Relaxed structures from a DFT study of these cases:
- N on Si's site with added H near the interface of Si3N4 on Si(001)
- N on Si's site near the interface of Si3N4 on Si(001)

They can include metastable forms and reference structures, such as a clean host or a free molecule. Learned potentials proposed many of the starting structures, and made any amorphous part.

A periodic cell (H19N73Si162, charge -2), relaxed in HSE06:
254
Lattice="11.5491 0 0 0 11.5491 0 0.5542 0.4135 28.1478" pbc="T T T"
N 6.864 3.543 0.026
Si 6.547 8.954 0.018
N 11.406 5.021 0.112
N 6.535 10.64 0.107
H 0.096 5.99 0.273
N 4.039 3.947 0.456
N 4.148 0.24 0.565
Si 9.702 0.459 0.79
Si 9.713 8.482 0.943
Si 9.917 4.564 0.98
Si 2.486 3.466 1.138
Si 5.64 3.807 1.206
Si 2.541 11.527 1.225
Si 2.83 7.722 1.344
Si 5.635 11.417 1.4
Si 5.222 7.835 1.551
Si 9.967 2.367 2.213
Si 2.14 5.659 2.35
Si 9.781 6.399 2.371
Si 5.896 5.808 2.509
Si 9.645 10.204 2.474
Si 5.994 1.918 2.567
Si 2.181 9.643 2.574
Si 2.277 1.808 2.7
Si 5.726 9.683 2.922
Si 8.042 2.152 3.72
Si 0.199 6.051 3.702
Si 0.21 2.143 3.784
Si 7.889 6.044 3.772
Si 0.118 9.876 3.763
Si 3.983 5.765 3.893
Si 7.84 9.841 3.945
Si 4.158 1.925 4.056
Si 3.855 9.731 4.219
Si 0.207 4.1 5.112
Si 7.952 4.067 5.116
Si 0.196 7.92 5.143
Si 0.189 0.214 5.192
Si 7.916 0.258 5.223
Si 7.875 7.88 5.239
Si 4.074 3.921 5.31
Si 3.973 7.696 5.318
Si 4.028 0.114 5.495
Si 9.855 4.04 6.516
Si 9.838 7.849 6.549
Si 9.835 0.163 6.597
Si 2.09 4.016 6.573
Si 6.053 4.017 6.571
Si 2.051 7.833 6.622
Si 5.957 7.828 6.602
Si 2.039 0.187 6.694
Si 6.039 0.166 6.684
Si 9.85 2.129 7.916
Si 9.854 5.934 7.926
Si 2.073 2.134 7.997
Si 6.013 2.121 7.982
Si 2.094 5.917 7.973
Si 6.013 5.924 7.967
Si 6.01 9.74 7.984
Si 2.104 9.752 7.987
Si 9.844 9.753 7.953
Si 4.05 2.12 9.304
Si 7.949 2.119 9.314
Si 0.194 5.909 9.34
Si 4.058 5.923 9.299
Si 7.945 5.942 9.314
Si 4.061 9.749 9.32
Si 7.929 9.725 9.348
Si 11.72 2.122 9.359
Si 0.202 9.729 9.363
Si 7.957 0.161 10.624
Si 4.059 11.703 10.618
Si 4.045 4.028 10.696
Si 7.929 4.043 10.687
Si 11.749 4.036 10.742
Si 4.076 7.813 10.711
Si 0.213 11.699 10.651
Si 0.22 7.794 10.751
Si 7.955 7.811 10.756
Si 6.01 0.196 11.929
Si 2.149 0.18 11.988
Si 5.989 4.048 12.035
Si 9.857 11.678 12.013
Si 2.145 4.004 12.095
Si 9.82 4.019 12.075
Si 2.165 7.786 12.113
Si 6.002 7.79 12.102
Si 9.873 7.807 12.163
Si 5.983 2.1 13.322
Si 9.948 2.056 13.326
Si 2.144 9.796 13.327
Si 6.092 9.829 13.27
Si 2.129 2.065 13.406
Si 9.925 9.792 13.452
Si 2.173 5.866 13.568
Si 5.945 5.869 13.564
Si 9.819 5.866 13.55
Si 7.964 1.949 14.536
Si 4.149 9.967 14.51
Si 11.792 1.667 14.744
Si 4.09 2.188 14.727
Si 7.954 9.736 14.714
Si 0.312 9.73 14.827
Si 11.761 5.739 14.902
Si 7.87 5.794 14.949
Si 4.062 5.88 15.082
Si 4.127 8.177 15.927
Si 3.923 0.256 15.982
Si 11.733 3.635 16.012
Si 8.039 11.691 16.012
Si 7.921 3.652 16.102
Si 11.822 7.737 16.132
Si 7.814 7.849 16.16
N 2.317 0.46 16.435
Si 3.993 3.787 16.534
Si 0.91 11.116 16.672
H 9.822 9.751 17.094
Si 10.059 0.559 17.31
Si 9.872 3.062 17.309
Si 9.806 8.257 17.314
Si 2.248 8.496 17.26
Si 6.018 11.675 17.344
Si 5.9 8.504 17.431
Si 6.159 3.186 17.625
Si 1.763 3.443 17.727
H 2.038 1.213 18.041
N 1.577 9.969 17.983
N 6.056 10.104 18.15
N 6.249 1.527 18.454
N 2.784 7.392 18.504
N 1.594 1.936 18.631
N 5.657 7.345 18.711
H 6.378 6.634 18.77
N 9.797 3.983 18.88
N 6.628 4.312 18.936
N 1.271 4.669 18.94
H 11.611 7.318 18.904
H 6.792 10.069 18.864
N 3.988 5.095 19.448
Si 4.178 6.82 19.373
Si 1.393 7.384 19.523
Si 9.909 11.191 19.505
Si 9.765 8.747 19.637
Si 8.21 4.053 19.654
N 11.052 9.9 19.715
Si 1.19 10.142 19.681
Si 11.304 4.309 19.763
Si 0.765 1.451 20.072
N 8.656 10.103 20.133
Si 6.389 1.688 20.198
Si 5.344 4.29 20.171
N 10.664 0.916 20.341
Si 2.421 4.946 20.264
H 10.04 1.706 20.46
N 1.784 8.809 20.471
N 7.793 2.625 20.627
N 5.076 2.701 20.693
N 0.481 3.015 20.695
N 1.622 11.559 20.686
N 1.739 6.404 20.839
H 3.97 10.19 20.896
N 9.214 7.781 20.999
N 8.355 5.059 21.068
H 6.06 8.628 21.128
N 4.177 7.178 21.167
N 10.909 5.136 21.277
N 5.966 0.575 21.51
Si 2.616 7.779 21.502
H 6.494 5.77 21.581
Si 8.291 9.233 21.6
N 5.76 5.08 21.661
Si 9.537 6.178 21.671
N 3.051 4.405 21.81
N 6.571 9.223 21.777
N 3.963 10.412 21.89
Si 8.257 3.615 21.988
Si 4.851 1.802 22.141
Si 11.212 3.565 22.058
Si 4.265 5.707 22.185
Si 2.612 11.491 22.153
N 3.131 1.592 22.349
Si 5.669 10.596 22.292
N 9.755 2.836 22.391
H 11.556 8.758 22.42
Si 2.467 3.13 22.815
H 10.974 11.639 22.79
N 11.286 7.995 23.027
N 2.403 8.109 23.092
N 0.788 3.09 23.226
N 8.935 9.566 23.23
N 9.25 6.446 23.413
N 7.958 3.833 23.712
N 5.408 2.043 23.806
Si 9.794 8.111 23.8
N 2.052 10.871 23.757
N 10.857 11.567 23.8
N 8.201 0.974 23.862
Si 9.082 2.448 23.901
N 4.2 5.961 23.901
Si 1.093 7.458 23.897
N 6.032 10.846 24.005
N 1.342 5.82 24.107
H 4.397 7.96 24.236
Si 9.201 11.104 24.166
Si 2.639 9.293 24.277
Si 6.564 0.903 24.435
N 3.055 3.54 24.362
H 0.582 5.313 24.545
Si 8.369 5.349 24.471
Si 2.811 5.215 24.732
N 4.268 8.86 24.688
Si 0.773 11.568 24.743
Si 11.965 2.769 24.84
N 7.017 6.309 24.891
Si 5.467 5.653 25.006
N 10.256 2.544 25.071
Si 4.438 2.806 25.051
N 1.382 8.47 25.289
Si 5.535 9.793 25.278
N 1.273 1.505 25.527
N 10.081 8.421 25.53
N 5.211 4.15 25.776
N 8.785 10.852 25.846
N 11.929 4.1 25.916
N 9.103 4.92 26.006
N 11.872 10.741 26.121
N 6.561 1.026 26.184
Si 10.285 3.751 26.248
Si 11.643 9.065 26.223
N 3.91 1.738 26.304
N 6.966 8.848 26.278
Si 8.804 9.239 26.335
Si 6.747 7.083 26.439
N 2.801 5.341 26.481
N 4.744 10.59 26.529
N 5.171 6.526 26.562
Si 2.294 1.725 26.929
Si 7.984 0.397 27.023
Si 5.027 0.648 26.993
H 4.014 10.059 26.979
Si 4.427 5.066 27.059
Si 1.412 4.578 27.162
H 10.207 3.267 27.628
Si 8.574 5.105 27.675
N 7.766 6.597 27.691
Si 11.983 11.089 27.8
N 9.015 1.324 27.907
N 2.059 3.187 27.936
N 8.832 9.008 28.045
N 11.588 9.269 27.994
N 2.024 11.892 27.987
H 7.76 2.991 28.118
H 8.363 7.331 28.059
H 3.001 8.314 28.062

A periodic cell (H19N73Si162, charge -2), relaxed in HSE06:
254
Lattice="11.5491 0 0 0 11.5491 0 0.5542 0.4135 28.1478" pbc="T T T"
N 6.857 3.512 0.032
N 11.403 4.997 0.106
N 6.539 10.606 0.096
H 0.067 5.976 0.247
N 4.036 3.954 0.437
N 4.151 0.205 0.535
Si 9.705 0.427 0.781
Si 9.733 8.45 0.911
Si 9.917 4.528 0.977
Si 2.488 3.459 1.125
Si 5.631 3.79 1.203
Si 2.548 11.509 1.21
Si 2.845 7.7 1.369
Si 5.636 11.389 1.38
Si 5.241 7.812 1.557
Si 9.971 2.332 2.216
Si 2.149 5.637 2.375
Si 9.789 6.363 2.375
Si 5.904 5.781 2.526
Si 9.66 10.163 2.468
Si 5.99 1.892 2.565
Si 2.196 9.63 2.588
Si 2.29 1.793 2.69
Si 5.739 9.665 2.925
Si 8.042 2.122 3.732
Si 0.202 6.019 3.722
Si 0.221 2.111 3.787
Si 7.901 6.011 3.795
Si 0.126 9.848 3.779
Si 3.996 5.736 3.922
Si 7.855 9.811 3.957
Si 4.163 1.899 4.068
Si 3.876 9.709 4.239
Si 7.965 4.029 5.149
Si 0.218 4.06 5.131
Si 0.196 0.19 5.212
Si 7.927 0.23 5.248
Si 0.2 7.889 5.166
Si 4.092 3.888 5.344
Si 7.884 7.851 5.268
Si 3.988 7.671 5.351
Si 4.04 0.093 5.521
Si 9.847 0.141 6.635
Si 2.098 3.981 6.601
Si 6.07 3.976 6.623
Si 9.875 3.995 6.551
Si 2.056 7.805 6.647
Si 5.972 7.793 6.65
Si 9.847 7.815 6.589
Si 6.05 0.144 6.724
Si 2.046 0.162 6.72
Si 2.081 2.104 8.04
Si 9.863 2.097 7.983
Si 2.102 5.885 7.999
Si 6.038 5.884 8.026
Si 9.878 5.887 7.966
Si 2.108 9.726 8.015
Si 6.017 9.716 8.029
Si 9.855 9.727 7.994
Si 6.031 2.086 8.06
Si 4.057 5.893 9.332
Si 0.193 2.083 9.431
Si 4.045 2.091 9.371
Si 7.973 2.085 9.411
Si 0.216 5.875 9.395
Si 7.987 5.886 9.377
Si 0.217 9.695 9.409
Si 4.057 9.722 9.358
Si 7.942 9.696 9.395
Si 4.082 7.782 10.74
Si 0.244 11.65 10.727
Si 4.051 11.665 10.681
Si 7.98 11.659 10.714
Si 0.221 4.005 10.818
Si 4.026 4.017 10.756
Si 7.933 4.011 10.812
Si 0.253 7.765 10.808
Si 8.001 7.774 10.791
Si 6.002 11.693 11.983
Si 5.937 4.056 12.127
Si 6.028 7.725 12.083
Si 2.163 11.62 12.104
Si 9.905 11.584 12.111
Si 2.147 4.005 12.21
Si 9.865 4.015 12.192
Si 2.194 7.736 12.18
Si 9.914 7.812 12.23
Si 6.141 9.732 13.245
Si 9.885 1.988 13.386
Si 5.902 2.065 13.353
Si 2.175 2 13.46
Si 2.273 9.69 13.477
Si 5.839 5.908 13.65
Si 9.811 5.913 13.648
Si 10.076 9.739 13.636
Si 2.177 5.88 13.711
Si 7.88 2.015 14.559
Si 4.32 9.579 14.637
Si 7.987 9.705 14.697
Si 11.787 1.974 14.77
Si 4.064 2.041 14.864
Si 7.799 5.864 14.952
Si 11.743 5.942 15.045
Si 0.534 9.585 15.12
Si 3.994 5.973 15.315
Si 4.317 11.538 15.938
Si 7.936 11.706 15.918
Si 11.627 3.855 16.037
Si 7.822 3.757 16.085
Si 7.731 7.887 16.172
N 1.018 10.763 16.33
Si 3.948 3.696 16.596
Si 11.808 7.723 16.631
Si 3.796 8.215 16.681
Si 11.824 0.715 16.806
H 9.738 9.826 16.967
Si 2.616 10.387 16.975
Si 9.738 3.204 17.296
Si 9.592 0.755 17.401
Si 9.674 8.369 17.353
Si 6.161 11.657 17.398
Si 6.134 3.194 17.647
Si 1.649 3.268 17.632
Si 5.949 8.561 17.587
N 0.981 1.676 18.215
N 3.229 7.448 18.219
N 6.289 10.151 18.254
N 6.281 1.54 18.451
N 2.507 10.874 18.606
H 2.781 0.29 18.703
N 9.787 4.074 18.863
N 6.658 4.308 18.936
N 1.315 4.48 18.852
N 5.882 7.414 18.898
Si 1.62 7.588 18.883
H 7.095 10.116 18.889
H 6.736 7.014 19.258
N 11.221 10.056 19.35
N 4.078 5.088 19.362
Si 4.353 6.819 19.357
Si 9.888 11.154 19.438
H 11.231 7.586 19.573
Si 10.075 8.623 19.647
Si 8.223 4.085 19.668
Si 11.327 4.319 19.725
Si 1.319 10.371 19.74
Si 0.534 1.414 19.991
Si 2.473 5.002 20.059
N 1.859 8.864 20.128
Si 6.419 1.711 20.197
Si 5.383 4.313 20.166
N 8.851 10.022 20.157
N 10.485 0.896 20.335
N 1.746 6.511 20.278
H 9.827 1.647 20.505
N 7.828 2.635 20.619
N 0.433 2.969 20.612
N 5.108 2.73 20.69
H 6.125 8.771 20.929
H 3.906 10.259 20.861
N 1.467 11.707 20.863
N 9.222 7.75 21.005
N 8.375 5.058 21.096
N 4.106 7.189 21.111
Si 2.496 7.778 21.221
N 10.962 5.128 21.257
N 6.001 0.61 21.503
H 6.484 5.791 21.643
Si 8.335 9.197 21.555
N 2.95 4.535 21.712
N 5.72 5.13 21.656
Si 9.579 6.178 21.674
N 6.593 9.276 21.679
N 3.944 10.513 21.85
Si 11.226 3.539 22.008
Si 8.286 3.605 21.992
Si 4.892 1.833 22.14
Si 4.209 5.774 22.14
Si 5.671 10.617 22.236
Si 2.61 11.612 22.178
N 3.178 1.684 22.329
N 9.775 2.826 22.389
H 11.48 8.772 22.408
Si 2.475 3.211 22.739
N 2.291 8.16 22.846
H 10.985 11.616 22.777
N 11.231 7.959 22.955
N 0.807 3.094 23.177
N 8.915 9.529 23.231
N 9.273 6.397 23.43
N 7.965 3.798 23.711
N 2.072 10.922 23.734
N 5.432 2.048 23.805
Si 1.077 7.468 23.776
Si 9.77 8.076 23.789
N 10.861 11.536 23.786
N 8.215 0.951 23.856
Si 9.1 2.422 23.893
N 4.177 6.008 23.871
N 6.029 10.842 23.962
N 1.345 5.841 24.052
Si 2.627 9.3 24.089
Si 9.204 11.068 24.149
H 4.374 7.932 24.151
N 3.075 3.584 24.296
Si 6.576 0.888 24.419
H 0.573 5.349 24.486
Si 8.372 5.313 24.47
N 4.242 8.861 24.545
Si 2.804 5.246 24.708
Si 0.78 11.572 24.726
Si 11.988 2.781 24.797
N 7.019 6.285 24.875
Si 4.433 2.817 25.019
Si 5.451 5.669 24.969
N 10.284 2.531 25.051
N 1.388 8.493 25.147
Si 5.495 9.779 25.204
N 1.28 1.514 25.505
N 10.101 8.403 25.509
N 5.196 4.165 25.747
N 8.799 10.829 25.838
N 11.942 4.114 25.875
N 9.098 4.878 26.011
N 11.9 10.729 26.101
N 6.565 0.992 26.17
Si 10.308 3.732 26.232
Si 11.674 9.049 26.159
N 3.912 1.74 26.277
N 6.972 8.825 26.261
Si 8.819 9.214 26.317
Si 6.75 7.064 26.419
N 2.792 5.351 26.461
N 5.16 6.541 26.532
N 4.723 10.566 26.474
Si 2.297 1.72 26.911
H 3.963 10.052 26.895
Si 5.02 0.623 26.955
Si 4.422 5.077 27.036
Si 7.987 11.915 27.011
Si 1.411 4.575 27.14
H 10.27 3.245 27.615
Si 8.567 5.071 27.672
N 7.756 6.563 27.681
Si 11.994 11.061 27.78
N 9.014 1.296 27.904
N 2.063 3.185 27.919
H 8.358 7.296 28.046
N 8.843 8.974 28.028
N 11.608 9.235 27.951
N 2.028 11.885 27.974
H 7.755 2.96 28.128
H 3.006 8.283 28.089
Si 7.108 9.333 28.141

A periodic cell (H18N72Si163), relaxed in r2SCAN:
253
Lattice="11.5491 0 0 0 11.5491 0 0.5542 0.4135 28.1478" pbc="T T T"
N 6.845 3.534 0.027
Si 6.556 8.957 0.05
N 11.385 5.049 0.106
N 6.547 10.644 0.13
H 0.074 6.017 0.284
N 4.024 3.954 0.459
N 4.146 0.245 0.577
Si 9.703 0.455 0.817
Si 9.908 4.56 0.986
Si 9.716 8.465 0.967
Si 2.469 3.476 1.147
Si 5.625 3.8 1.212
Si 2.54 11.528 1.239
Si 2.816 7.716 1.327
Si 5.633 11.417 1.416
Si 5.212 7.826 1.548
Si 9.963 2.362 2.227
Si 2.122 5.658 2.351
Si 9.761 6.383 2.388
Si 5.882 5.798 2.514
Si 9.63 10.187 2.494
Si 5.988 1.913 2.576
Si 2.164 9.628 2.573
Si 2.267 1.807 2.703
Si 5.713 9.669 2.931
Si 8.033 2.135 3.729
Si 0.181 6.03 3.707
Si 0.202 2.12 3.791
Si 7.871 6.022 3.782
Si 0.102 9.848 3.772
Si 3.966 5.745 3.894
Si 7.823 9.812 3.96
Si 4.146 1.902 4.058
Si 3.84 9.701 4.225
Si 7.936 4.044 5.124
Si 0.195 4.074 5.11
Si 0.176 0.187 5.194
Si 7.899 0.234 5.229
Si 0.172 7.888 5.156
Si 4.056 3.895 5.304
Si 3.954 7.665 5.329
Si 7.853 7.849 5.257
Si 4.013 0.087 5.495
Si 9.846 4.005 6.512
Si 9.822 0.126 6.598
Si 2.074 3.983 6.567
Si 6.028 3.985 6.567
Si 2.029 7.794 6.627
Si 5.935 7.786 6.618
Si 9.814 7.801 6.568
Si 6.021 0.138 6.69
Si 2.023 0.152 6.692
Si 9.841 2.094 7.91
Si 9.832 5.873 7.945
Si 2.058 2.1 7.988
Si 5.995 2.097 7.985
Si 2.07 5.872 7.971
Si 5.981 5.871 7.978
Si 2.081 9.715 7.982
Si 5.985 9.705 7.985
Si 9.822 9.714 7.956
Si 4.026 2.088 9.299
Si 7.943 2.084 9.303
Si 7.911 5.844 9.323
Si 4.021 5.878 9.307
Si 4.033 9.709 9.315
Si 7.904 9.672 9.346
Si 11.711 2.081 9.353
Si 11.731 5.852 9.352
Si 11.732 9.679 9.36
Si 4.04 11.668 10.602
Si 7.926 11.678 10.593
Si 11.745 11.656 10.633
Si 4.013 3.984 10.706
Si 7.901 3.956 10.747
Si 7.926 7.724 10.716
Si 11.755 7.742 10.749
Si 4.04 7.773 10.705
Si 11.742 3.975 10.761
Si 5.988 11.691 11.909
Si 9.826 11.619 11.967
Si 2.132 11.669 11.97
Si 5.922 3.917 12.076
Si 2.131 3.967 12.135
Si 9.832 3.991 12.119
Si 2.141 7.743 12.13
Si 5.981 7.688 12.054
Si 9.834 7.716 12.117
Si 6.129 9.739 13.167
Si 9.817 1.981 13.306
Si 9.862 9.708 13.345
Si 2.14 9.769 13.337
Si 2.132 1.982 13.411
Si 5.821 1.959 13.405
Si 5.945 5.772 13.528
Si 2.176 5.834 13.608
Si 9.858 5.853 13.609
Si 4.223 9.774 14.421
Si 7.842 1.947 14.543
Si 11.723 1.95 14.673
Si 7.937 9.672 14.668
Si 11.758 9.774 14.72
Si 7.86 5.765 14.915
Si 3.927 1.872 14.953
Si 11.818 5.887 15.024
Si 4.1 5.702 15.061
Si 4.377 7.961 15.804
Si 7.848 11.652 15.923
Si 7.863 3.674 16.087
Si 11.726 3.749 16.141
Si 7.907 7.794 16.127
Si 11.573 11.664 16.127
Si 0.408 8 16.232
Si 4.094 11.322 16.167
Si 3.981 3.638 16.598
Si 2.672 8.723 17.09
H 9.655 9.75 17.155
N 2.873 10.534 17.22
Si 9.612 0.644 17.331
Si 9.785 3.125 17.313
Si 9.842 8.267 17.332
Si 6.058 8.427 17.44
Si 6.074 11.586 17.415
Si 6.16 3.144 17.651
Si 1.797 3.274 17.795
Si 1.564 11.533 17.884
N 6.17 10.017 18.19
N 2.975 7.622 18.438
N 6.267 1.477 18.47
N 1.599 1.648 18.589
H 6.423 6.491 18.7
N 5.808 7.302 18.738
H 11.778 7.413 18.701
N 9.777 4.019 18.878
N 6.624 4.304 18.932
N 1.32 4.564 18.946
H 6.873 9.971 18.941
N 4.011 5.182 19.416
Si 4.277 6.905 19.377
Si 1.519 7.59 19.362
Si 9.822 11.15 19.469
N 11.01 9.858 19.636
Si 8.2 4.068 19.676
Si 9.713 8.7 19.663
Si 11.307 4.309 19.761
Si 1.062 10.374 19.91
Si 0.699 1.42 20.14
N 8.611 10.072 20.138
N 10.572 0.905 20.239
Si 6.389 1.687 20.224
Si 5.332 4.329 20.172
Si 2.443 5.054 20.219
H 9.948 1.696 20.364
N 1.864 8.987 20.351
N 7.802 2.621 20.624
N 5.079 2.731 20.689
N 0.425 2.986 20.668
N 1.765 6.56 20.669
H 3.924 10.361 20.926
N 9.17 7.761 21.019
N 8.362 5.052 21.092
N 1.422 11.645 21.058
N 4.192 7.275 21.159
H 6 8.622 21.191
N 10.937 5.149 21.269
Si 2.623 7.908 21.443
N 5.966 0.595 21.529
H 6.503 5.798 21.596
Si 8.25 9.22 21.637
N 5.737 5.138 21.652
Si 9.546 6.173 21.693
N 3.013 4.513 21.784
N 6.533 9.236 21.808
N 3.933 10.491 21.939
Si 8.264 3.6 22.004
Si 11.21 3.561 22.057
Si 4.871 1.845 22.167
Si 4.259 5.796 22.192
Si 5.65 10.621 22.331
Si 2.614 11.578 22.332
N 3.159 1.674 22.378
N 9.76 2.823 22.396
H 11.517 8.875 22.518
Si 2.479 3.211 22.809
H 11.022 11.601 22.822
N 11.264 8.024 23.009
N 2.365 8.199 23.039
N 0.8 3.115 23.214
N 8.922 9.562 23.243
N 9.276 6.431 23.433
N 7.957 3.83 23.72
N 5.428 2.075 23.825
Si 9.789 8.107 23.83
N 10.873 11.538 23.829
N 8.207 0.976 23.871
Si 9.087 2.448 23.916
N 4.199 6.021 23.907
Si 1.086 7.497 23.865
N 2.104 10.917 23.89
N 6.026 10.871 24.032
N 1.348 5.859 24.065
H 4.412 7.956 24.239
Si 9.204 11.105 24.186
Si 2.652 9.305 24.31
N 3.069 3.601 24.354
Si 6.572 0.924 24.464
Si 8.368 5.345 24.49
H 0.578 5.358 24.503
Si 2.805 5.271 24.741
N 4.278 8.861 24.685
Si 11.976 2.799 24.836
Si 0.767 11.584 24.811
N 7.026 6.33 24.891
Si 5.47 5.687 25.013
N 10.27 2.55 25.072
Si 4.437 2.842 25.061
N 1.382 8.477 25.282
Si 5.534 9.799 25.299
N 1.262 1.536 25.551
N 10.085 8.421 25.55
N 5.213 4.183 25.782
N 11.932 4.143 25.895
N 8.789 10.858 25.862
N 9.093 4.906 26.021
N 6.566 1.045 26.209
N 11.857 10.741 26.17
N 3.905 1.769 26.311
Si 10.298 3.758 26.253
N 6.97 8.86 26.291
Si 11.653 9.057 26.253
Si 8.807 9.245 26.356
N 2.793 5.382 26.487
Si 6.754 7.098 26.452
N 4.731 10.609 26.534
N 5.172 6.558 26.572
Si 2.287 1.748 26.948
Si 7.989 0.405 27.043
Si 5.018 0.67 27.002
H 4.024 10.071 27.016
Si 4.423 5.098 27.07
Si 1.401 4.612 27.161
H 10.261 3.267 27.63
Si 8.564 5.094 27.689
N 7.77 6.594 27.699
Si 11.989 11.081 27.846
N 9.031 1.333 27.916
N 2.039 3.214 27.939
H 2.988 8.303 28.044
N 11.607 9.241 28.028
N 2.026 11.905 27.998
H 7.746 2.982 28.12
H 8.368 7.321 28.082
N 8.839 9.009 28.065
